DFT results

amorphous InGaZnO4 generated with a cooling rate of 270 K/ps, O atom (neighbours Zn at 1.93 Å (which has 4 O), Zn at 2.05 Å (4 O), In at 2.18 Å (6 O), In at 2.39 Å (6 O); 2.59 Å from the defect) at an O vacancy (charge 0; the missing O was bonded to 1 In, 1 Ga and 2 Zn; nearest metals Ga at 1.5 Å, Zn at 1.8 Å, In at 2.3 Å, Zn at 2.6 Å and Ga at 3.4 Å), 1 eV line broadening, absolute energy scale set by the measured peak of ZnO
functional: LAK with a full core hole on r2SCAN geometries
remark: such values missed their lab check; a learned potential made the glass; the structure isn't a minimum in HSE06; includes a lasting rearrangement of the glass
O K-edge absorption onset at a cross section of 0.25 Mb: 531.15 eV
center of mass of the O K-edge XAS spectrum between 528 and 548 eV: 538.42 eV
photon energy of the 1st of 3 absorption maxima at the oxygen K edge: 532.9 eV
energy of the 2nd of 3 maxima in the oxygen K-edge X-ray absorption spectrum: 538.2 eV
photon energy at the 3rd of 3 O K-edge absorption maxima: 541.3 eV